CeTa2O6 [C2/m] was studied in PBE, where its volume equals 14 Å³/atom.